Calculated properties

| formula | system | functional | remark | longitudinal sound speed along c at open circuit [km/s] |
|---|---|---|---|---|
| wz-ZnO:Li,Sc with 16.7% Li and 16.7% Sc as percentages of all cation sites | stress-free, one quasi-random Zn32Li8Sc8O48 cell | r2SCAN+rVV10 | not checked against measurements | 5.96 |
| wz-AlN:Mg,Ti with 8.33% Mg and 8.33% Ti as percentages of all cation sites | (0001) film at +3% biaxial strain, one quasi-random Al40Mg4Ti4N48 cell | DFT-PBEsol | not checked against measurements | 9.05 |
| wz-Al0.75Sc0.25N:Ca,Si with 2.08% Ca and 2.08% Si as percentages of all cation sites | stress-free, one quasi-random Al34Sc12SiCaN48 cell | DFT-r2SCAN | - | 9.37 |
| wz-GaN:Mg,Mo with 12.5% Mg and 4.17% Mo as percentages of all cation sites | stress-free, one quasi-random Ga40Mg6Mo2N48 cell | r2SCAN+rVV10 | not checked against measurements | 7.68 |
| wurtzite AlN with Y on 8.33% of the cation sites | (0001) film at +2% biaxial strain, one quasi-random Al44Y4N48 cell | DFT (LDA) | not checked against measurements | 9.57 |
| Y-doped wurtzite AlN with Y on 16.7% of cation sites | (0001) film at +2% biaxial strain, one quasi-random Al40Y8N48 cell | DFT (LDA) | not checked against measurements | 8.88 |
| Sc-doped wurtzite GaN with Sc on 8.33% of cation sites | (0001) film at 0% biaxial strain, one quasi-random Ga44Sc4N48 cell | DFT (LDA) | not checked against measurements | 7.81 |
| wz-AlN:Zn,Hf with 8.33% Zn and 8.33% Hf as percentages of all cation sites | (0001) film at -3% biaxial strain, one quasi-random Al40Zn4Hf4N48 cell | DFT (LDA) | not checked against measurements | 9.45 |
| Lu-doped wurtzite AlN with Lu on 16.7% of cation sites | (0001) film at +3% biaxial strain, one quasi-random Al40Lu8N48 cell | DFT (LDA) | not checked against measurements | 7.66 |
| wz-AlN:Mg,Hf with 8.33% Mg and 8.33% Hf as percentages of all cation sites | stress-free, one quasi-random Al40Mg4Hf4N48 cell | DFT (LDA) | - | 8.97 |
| wurtzite AlN with In on 16.7% of the cation sites and Y on 16.7% of the cation sites | stress-free, one quasi-random Al32In8Y8N48 cell | r2SCAN+rVV10 | - | 8.20 |
| wurtzite GaN with Sc on 16.7% of the cation sites | (0001) film at +2% biaxial strain, one quasi-random Ga40Sc8N48 cell | DFT-PBEsol | not checked against measurements | 7.11 |
| wz-Al0.75Sc0.25N:Mg,Hf with 2.08% Mg and 2.08% Hf as percentages of all cation sites | stress-free, one quasi-random Al34Sc12HfMgN48 cell | DFT-r2SCAN | - | 9.02 |
| wurtzite Al0.75Sc0.25N with Lu on 4.17% of the cation sites | stress-free, one quasi-random Al34Sc12Lu2N48 cell | DFT-r2SCAN | - | 8.73 |
| wz-ZnO:Li,Ga with 25% Li and 25% Ga as percentages of all cation sites | stress-free, one quasi-random Zn24Li12Ga12O48 cell | DFT-r2SCAN | not checked against measurements | 6.23 |
| wz-GaN:Mg,Zr with 8.33% Mg and 8.33% Zr as percentages of all cation sites | stress-free, one quasi-random Ga40Mg4Zr4N48 cell | DFT-PBEsol | not checked against measurements | 7.42 |
| wurtzite GaN with Ca on 4.17% of the cation sites and Zr on 4.17% of the cation sites | stress-free, one quasi-random Ga44Ca2Zr2N48 cell | DFT (LDA) | not checked against measurements | 7.64 |
| wurtzite Al0.75Sc0.25N with Hf on 6.25% of the cation sites and compensating vacancies on 2.08% of the cation sites | (0001) film at -2% biaxial strain, one quasi-random Al32Sc12Hf3N48 cell | r2SCAN+rVV10 | not checked against measurements | 8.48 |
| Ge-doped wurtzite Al0.67Sc0.33N with Ge on 18.8% of cation sites and charge-compensating vacancies on 6.25% of cation sites | stress-free, one quasi-random Al20Sc16Ge9N48 cell | DFT-PBEsol | - | 7.59 |
| wz-GaN:Ca,Hf with 4.17% Ca and 4.17% Hf as percentages of all cation sites | stress-free, one quasi-random Ga44Ca2Hf2N48 cell | r2SCAN+rVV10 | not checked against measurements | 7.55 |
| Y-doped wurtzite Al0.67Sc0.33N with Y on 8.33% of cation sites | (0001) film at 0% biaxial strain, one quasi-random Al28Sc16Y4N48 cell | DFT (LDA) | not checked against measurements | 8.08 |
| wz-AlN:Ga,Gd with 12.5% Ga and 12.5% Gd as percentages of all cation sites | stress-free, one quasi-random Al36Ga6Gd6N48 cell | DFT-HSE06 | - | 8.55 |
| Sc-doped wurtzite AlN with Sc on 50% of cation sites | (0001) film at -2% biaxial strain, one quasi-random Al24Sc24N48 cell | DFT-r2SCAN | not checked against measurements | 8.13 |
| wurtzite ZnO with Li on 4.17% of the cation sites and Ga on 4.17% of the cation sites | stress-free, one quasi-random Zn44Li2Ga2O48 cell | DFT-HSE06 | not checked against measurements | 6.38 |